{"compound": "bilayer of WSiGeN4 (N-Ge-N-W-N-Si-N from the bottom) on WSiGeN4 (N-Si-N-W-N-Ge-N from the bottom) with its upper layer shifted 5/12 of the cell's long diagonal from AbBcBbA AcCbCcA stacking", "system": "sites lettered from the bottom, anions in capitals, AbBcBbA BaAcAaB is at 1/3", "method": "r2SCAN+rVV10", "remark": "not checked against measurements", "energy relative to AbBcBbA BaAcAaB stacking [meV per unit cell]": 14.74, "interlayer separation measured between the facing planes of atoms [Å]": 2.850}
{"compound": "Si(100)-(2×1), with one F on each dimer atom", "system": "etch step (*Si)2SiF2 + Cl2(g) → (*Si)SiClF2 + *SiCl (Cl2 breaking the Si-Si back bond; once the site has reacted with 1 F2), 1.18 nm² cell", "method": "HSE06-D3(BJ)//r2SCAN+rVV10 with a ωB97M-V cluster correction", "remark": "not checked against measurements", "initial-state adsorption energy Ead (negative for binding) [eV]": -0.22}
{"compound": "thermal ALD MoSi₂ (substrate: hexagonal MoSi₂(101̄1), termination: Si, pulse order: MoI₄, SiH₃Cl)", "system": "doses: 10 Pa for 2 s then 100 Pa for 10 s, with 5 s purges", "method": "a mean-field microkinetic model on rev-vdW-DF2 (worse than guessing on published processes)", "remark": "this model missed its lab check; growth from the precursor alone may be false; saturation is unsure, as dense layers rebuild the surface; no growth of MoSi2, with solid MoI2 favoured; that may be false, as this functional puts deposition too far uphill; not yet steady", "net Mo growth per cycle at 100 °C [atoms/nm²]": 0.049, "net Si growth per cycle at 100 °C [atoms/nm²]": 0.025}
{"compound": "interstitial B atom at the TiN(111)/Al₃Sc(111) coincidence interface with N termination on the TiN side", "system": "areal solute density 1/0.87 nm⁻², commensurate 1:4 surface cells, θ = 0°, ε(TiN) = -3.4%, -3.4%", "method": "r2SCAN meta-GGA", "remark": "this method missed its lab check; an idealized interface, with no sites tried inside the TiN; the conductor would break within itself first", "Rice-Wang change in cleavage work per impurity atom (negative when embrittling), impurity left on the Al₃Sc side of the cleaved interface [eV]": -1.02, "change in work of separation per unit area, solute on the Al₃Sc fracture surface [J/m^2]": -0.19}
{"compound": "non-crystalline In–Ga–Zn oxide with [In]:[Ga]:[Zn] = 2:1:3", "system": "O atom (bonded to 2 In and 2 Zn; 2.44 Å from the defect) at an O vacancy with one H 2.6 Å away (charge -1; as H on metal; the missing O was bonded to 3 In and 1 Zn; the metals nearest to the vacant site are In at 1.8 Å, Zn at 2.3 Å, In at 2.3 Å, In at 2.6 Å and Zn at 2.8 Å)", "method": "r2SCAN meta-GGA", "remark": "such values missed their lab check; a learned potential made the glass; it may ionize in a larger cell; metals trap two of the electrons, and in HSE06 such forms are almost never as stable as charge +1", "nuclear quadrupole coupling constant C_Q of ¹⁷O [MHz]": 3.00, "quadrupolar asymmetry parameter ηQ": 0.80}
{"compound": "monoclinic ZrO2", "space_group": "P21/c", "system": "Ta on Zr's site next to a vacancy of O, charge -3, on the O site with 3 Zr at 2.05 to 2.16 Å, atom: Ta with 4 O at 2.03 to 2.17 Å and 2 Zr at 2.77 to 2.83 Å, part of the defect", "method": "r2SCAN ΔSCF", "remark": "such values missed their lab check, which had only other elements; the frozen core may make Ta's shifts 10 to 20% too large; less sure, as charge may have moved towards the hole", "Ta 4f binding energy minus that of tantalum substituting for zirconium in charge state +1 [eV]": -5.06, "final-state contribution to the Ta 4f core-level shift relative to Ta on the Zr site in charge state +1 [eV]": -0.95}
{"compound": "non-crystalline In–Ga–Zn oxide with [In]:[Ga]:[Zn] = 1:2:1", "system": "Zn atom (bonded to 4 O at 1.91 to 2.12 Å), defect-free quenched configuration #5", "method": "HSE06 on r2SCAN geometries", "remark": "such values missed their lab check; a learned potential made the glass; the sign means little, as η is near 1", "nuclear quadrupole coupling constant C_Q of ⁶⁷Zn [MHz]": 20.6}
{"compound": "interstitial H atom in the vicinity of the a-HfO₂/a-SiO₂ interface", "system": "host a-HfO₂, depth from interface 1: 4.0 Å, bonded neighbors: 1 O at q = +2, 3 Hf at q = -1", "method": "r2SCAN meta-GGA", "remark": "one site in one model; one charge is only metastable; the glass itself may hold the carrier; not converged with the cell's size; the same calculation in HSE06 missed its lab check", "(+2/+1) charge transition level above the a-HfO₂ VBM [eV]": -0.52}
{"compound": "clean TiN(100)", "system": "ordered monolayer of the carboxylic acid C12H25NO2 (R-COOH → RCOO* + ½ H2, R = 11-aminoundecyl), surface density 4.48 molecules per nm², 2 in each cell", "method": "r2SCAN+rVV10 on rev-vdW-DF2 geometries", "remark": "not checked against measurements", "reaction energy per molecule relative to the uncoated surface and gas-phase molecules (negative = favorable) [eV]": -3.50, "work function Φ of the uncoated substrate [eV]": 2.78}
{"compound": "BN (boron nitride)", "system": "B PKA, hexagonal BN structure, atom with 3 N neighbours, 192 atoms at 0 K, lattice from r2SCAN+rVV10, recoil direction [-1 0.31 0.69 0.57] (47° from a bond), passing 0.8 Å from the N atom 4.0 Å along the path", "method": "r2SCAN molecular dynamics", "maximum PKA displacement at a recoil energy of 27.1 eV [Å]": 2.99, "maximum PKA displacement at a recoil energy of 29.7 eV [Å]": 3.06, "maximum PKA displacement at a recoil energy of 35.7 eV [Å]": 3.19, "maximum PKA displacement at a recoil energy of 39.1 eV [Å]": 3.38, "maximum PKA displacement at a recoil energy of 42.8 eV [Å]": 4.58}
{"compound": "(0001)-oriented hexagonal La₂O₃ with a hydroxylated surface carrying 10.0 OH sites per nm²", "system": "C atom (in C6H16N2Zr; bonded to 2 H, N and C; one of 2 alike) of the adsorbed product of the step O-H* + O-Zr(NEtMe)3* → (O)2Zr(NEtMe)2* + HNEtMe (earlier: Zr(NEtMe)4 binds at O-H and loses NEtMe as HNEtMe), 0.83 nm⁻² coverage", "method": "r2SCAN ΔSCF on r2SCAN+rVV10 geometries", "remark": "not checked against measurements; one of several forms of this termination; the surface is metastable, as it has a lower form; the product may have lower forms; a little less sure, as it converged slowly", "ΔEB(C 1s) relative to gas-phase tetrakis(ethylmethylamino)zirconium (C bonded to 2 H, N and C) [eV]": -1.65, "final-state (screening) part of the C 1s shift (relative to C bonded to 2 H, N and C in gaseous Zr(NEtMe)4) [eV]": -0.86}
{"compound": "third transition state in the aqueous cleavage of the Si-O bond of Si(OH)F2-OH by H3PO4 with H3O⁺", "system": "3 further explicit waters, etchant at 1 mol/L, its parts already together, associative path; at this point: Si-O breaks", "method": "B3LYP-D4/C-PCM", "interatomic distance r(Si-O) for the bond to the departing group [Å]": 2.332, "imaginary frequency (absolute value) [cm-1]": 146}
{"compound": "non-crystalline SiOₓ of composition x = 1.75 (Si₄₀O₇₀ cell)", "system": "reaction Si-Si + HBr → Si-Br + H-Si of one molecule with one Si-Si bond, Si–Si bond of 2.3 Å selected to give a low product energy, with 3 O and 1 Si around the attacked Si and 3 O plus 1 Si on the leaving Si, at angles of 110°, 110° and 111° to the bond", "method": "rev-vdW-DF2 on r2SCAN+rVV10 geometries", "remark": "the same calculation in r2SCAN+rVV10 missed its lab check on reaction energies; the glass is a bond-switching model", "reaction energy ΔE referenced to the isolated molecule and the bare glass, negative if favorable [eV]": -0.52}
{"compound": "(101) surface of α-cristobalite SiO₂ with 4.9 Q³ silanols/nm²", "system": "band of the torsion of OH bonded to Si (mixed with the bend of OH bonded to Hf; the lower in wavenumber of 2 such; one mode per cell) at the reacting site after the step Hf-O-H* + InMe3 → Hf-O-InMe2* + CH4 (earlier: HfCl4 binds at O-H and loses Cl as HCl, then H2O replaces the grafted group's Cl with OH, releasing HCl (three times)), cell area 1.6 nm²", "method": "r2SCAN+rVV10", "remark": "not checked against measurements; the product may have lower forms", "absolute IR intensity A per cell (E-field perpendicular to the surface) [km/mol]": 15}
{"compound": "cubic yttrium(III) oxide", "space_group": "Ia3̄", "system": "bismuth substituting for yttrium, Y site, CN = 6 (O), d_avg = 2.28 Å, M = 0 μB (q = -2), 1 μB (q = -3), metastable at q = -3", "method": "r2SCAN meta-GGA", "remark": "one charge is never the lowest (negative U); one charge would lose its carrier to a band", "generalised configuration coordinate offset ΔQ between the -2 and -3 charge states [amu^½ Å]": 5.05, "ΔR_max between charge states -2 and -3 [Å]": 0.41}
{"compound": "antipolar orthorhombic (Pbca) ZrO₂ doped with 6.25 cat.% Ba, charge-compensated by oxygen vacancies on 3.12% of the O sites", "system": "epitaxially strained to the (001) plane of the polar phase at +2% biaxial strain, in its own lowest-energy orientation, single Zr₃₀Ba₂O₆₂ SQS", "method": "DFT-LDA", "remark": "not checked against measurements", "smallest pseudocubic lattice constant [Å]": 4.921, "bpc (apc ≤ bpc ≤ cpc) [Å]": 5.112, "longest cell edge in the pseudocubic setting [Å]": 5.359}
{"compound": "amorphous GeSe2", "system": "reaction Se-Se + H2 → Se-H + H-Se of one molecule with one Se-Se bond, at one 2.35 Å bond picked as typical, with the attacked Se bonded to 1 Se and 1 Ge, and the leaving Se to 1 Se and 1 Ge at an angle of 94° to the bond", "method": "PBE0-D3(BJ) on r2SCAN+rVV10 geometries", "remark": "the same calculation in r2SCAN+rVV10 missed its lab check on reaction energies; a learned potential made the glass", "reaction energy ΔE referenced to the isolated molecule and the bare glass, negative if favorable [eV]": -0.20}
{"compound": "bare W₂N(001) crystallizing in the tetragonal β-Mo₂N type", "system": "ordered monolayer of the phosphonic acid C4H11O3P (R-PO(OH)2 → RPO3H* + ½ H2, R = butyl), surface density 3.64 molecules per nm², 2 in each cell", "method": "optB88-vdW on rev-vdW-DF2 geometries", "remark": "not checked against measurements; the uncoated surface has a lower, rebuilt form", "reaction energy per molecule relative to the uncoated surface and gas-phase molecules (negative = favorable) [eV]": -3.97}
{"compound": "pre-fluorinated wurtzite ZnO(101̄0) (rearranged, F-bearing) that has lost 2.2 O/nm² and gained 2 F in place of each lost atom", "system": "1.34 nm² surface cell", "method": "r2SCAN+rVV10", "remark": "a rebuilt layer, which a real surface needn't reach", "shift of the vacuum level from the unmodified surface, relative to the potential deep in the slab [eV]": 0.06}
{"compound": "reaction CH* → C* + H* on Al/Cu-terminated θ-CuAl2(101)", "method": "rev-vdW-DF2", "remark": "this method missed its lab check", "Ea from the adsorbed reactant [eV]": 1.31}
{"compound": "SiO₂/4H-SiC(11̄00) interface", "system": "O atom (bonded to 1 C at 1.13 Å; bonded to the added C; 2.1 Å into the amorphous SiO2 from the interface) at interstitial C (charge 0; 1.0 Å into the amorphous SiO2 from the interface) in a stack", "method": "HSE06 hybrid DFT", "remark": "one small model of the interface; includes a wider rearrangement of the stack; atoms move off their sites", "IAO atomic charge of oxygen in the electronic ground state [e]": -0.19}
{"compound": "oxygen interstitial in an asymmetric Σ27 CSL boundary of fcc iridium, misorientation angle 35.4°, boundary planes (1 4̄ 1)/(1̄1 4̄ 5)", "system": "site no. 1 of 123 in order of increasing energy from a machine-learning potential, 1.06 solutes per nm²", "method": "r2SCAN + Landauer transport", "remark": "this method missed its lab check on pure metals' clean boundaries", "solute-induced increase in specific grain boundary resistance [fΩ m²]": 0.035, "resistance-area product [fΩ m²]": 0.657, "mean probability of electron backscattering into the (1 4̄ 1) grain for incidence from that grain [%]": 57.6, "mean probability of electron backscattering into the (1̄1 4̄ 5) grain for incidence from that grain [%]": 56.8, "specific Landauer conductance (per unit area) [×10¹⁵ S/m²]": 0.8710}
{"compound": "CC(O)CHCO* → OCCHCO* + C* on Rh(100)", "method": "rev-vdW-DF2", "remark": "not checked against measurements", "ΔrE for separately adsorbed species [eV]": -0.56}
{"compound": "thermal ALD of CoSi2 on Si-terminated CoSi2(111) from Co(tmeda)Cl2, then Si2H6", "system": "doses: 10 Pa for 2 s then 100 Pa for 10 s, with 5 s purges, tmeda: tetramethylethylenediamine", "method": "a mean-field microkinetic model on RPBE//rev-vdW-DF2 (worse than guessing on published processes)", "remark": "this model missed its lab check; growth from the precursor alone may be false; the precursor already loosens a ligand as it lands; the model has no sink for the precursor's carbon, so any that stays limits growth; some by-products' volatility is assumed; saturation is unsure, as dense layers rebuild the surface", "ALD window start temperature (temperature scan 50 to 400 °C) [°C]": 175}
{"compound": "SiN(CH3)2 adsorbed on Sc/Si-terminated ScSi(010) (axes c < a < b)", "method": "r2SCAN+rVV10//rev-vdW-DF2", "remark": "the same calculation in rev-vdW-DF2 missed its lab check", "ΔEf [CH₄(g)/NH₃(g)/SiH₄(g)/H₂(g) reference] [eV]": 0.81}
{"compound": "a-HfO₂/a-In₃GaZn₂O₈ stack", "system": "O vacancy (charge 0; 0.1 Å into the amorphous HfO2 from the interface; nearest its centre are Zn at 1.5 Å, Hf at 2.0 Å and O at 2.1 Å) in a stack", "method": "PBEsol on HSE06 geometries", "remark": "atoms' shifts narrowly missed their lab check; one small model of the interface", "defect-induced initial-state O 1s CLS of a single atom at 2.8 Å from the centre of the defect [eV]": 0.00, "defect-induced initial-state O 1s CLS of a single atom at 3.0 Å from the centre of the defect [eV]": -0.01, "defect-induced initial-state O 1s binding-energy shift averaged over 2 atoms 3.1 Å from the defect center [eV]": 0.14, "defect-induced O 1s core-level binding energy shift (initial-state approximation, single atom at 3.2 Å from the defect centre, lower-valued of 2 groups there) [eV]": -0.24, "defect-induced O 1s XPS binding energy shift in the initial-state approximation for the one atom of the higher-valued of 2 types located 3.2 Å from the center of the defect [eV]": 0.10, "defect-induced initial-state O 1s CLS of a single atom at 3.3 Å from the centre of the defect [eV]": 0.09}
{"compound": "gas-phase conversion of RuCl₄ to Ru(SiCl₃)Cl₃ via silylation by SiHCl₃ with release of HCl", "method": "CCSD(T)//ωB97X-D3(BJ)", "remark": "not checked against measurements; a ground state's spin is unsure", "ΔH of reaction at 298 K [kJ/mol]": -63.3}
{"compound": "amorphous In-Zn oxide (In:Zn = 1:2)", "system": "O atom (bonded to 4 In; 2.63 Å from the defect) at an O vacancy holding one H (charge -1; as H on metal; the missing O was bonded to 2 In and 2 Zn; nearest metals Zn at 1.9 Å, In at 2.1 Å, In at 2.3 Å, Zn at 2.7 Å and Zn at 3.2 Å)", "method": "r2SCAN meta-GGA", "remark": "not checked against measurements; a learned potential made the glass; it may ionize in a larger cell; metals trap two of the electrons, and in HSE06 such forms are almost never as stable as charge +1; without the cell's charged background, about 0.2 eV higher per unit of positive charge; with the core hole its sign may differ", "initial-state ΔBE(O 1s) vs. the O mean in the defect-free film [eV]": -0.20, "defect-induced initial-state shift in the O 1s binding energy of the same atom [eV]": -0.11}
{"compound": "H_i defect in amorphous In-Al oxide, cation ratio In:Al = 2:1", "system": "q = -1, H–In = 1.74 and 2.44 Å, nearest O at 2.43 Å from H", "method": "r2SCAN meta-GGA", "remark": "a learned potential made the glass; this method's wavenumbers just missed their lab check", "maximum harmonic vibrational wavenumber of H [cm-1]": 1735, "QB(H) [e]": -0.39}
{"compound": "ZnTe (zinc telluride)", "space_group": "F4̄3m", "system": "scandium substituting for zinc", "method": "r2SCAN+rVV10", "unpaired electron count at charge +1": 0.0, "unpaired electron count at charge 0": 1, "unpaired electron count at charge -1": 0.0}
{"compound": "NbC (niobium(IV) carbide)", "space_group": "Fm3̄m", "system": "Cd dissolved, chemical potentials bounded by the elemental phases or spontaneous vacancy formation, competing compounds not considered", "method": "optB86b-vdW on r2SCAN geometries", "remark": "not checked against measurements; this route is in doubt", "Nb-rich equilibrium activation enthalpy of interstitial diffusion, with its most stable site as the zero of energy [eV]": 9.23, "C-rich equilibrium activation enthalpy of interstitial diffusion, with its most stable site as the zero of energy [eV]": 9.35}
{"compound": "clean (0001) surface of ruthenium", "system": "Cl atom (bonded to Hf, and to Ru of the surface; one of 2 alike) of intact adsorbed HfCp2Cl2, 0.99 nm⁻² coverage", "method": "RPBE ΔSCF on r2SCAN+rVV10 geometries", "remark": "its lab check passed, but had no case like this; partly dissociated, with a bond stretched by over 18%", "BE(Cl 2p3/2) relative to the Fermi edge with single-line experimental calibration [eV]": 198.79}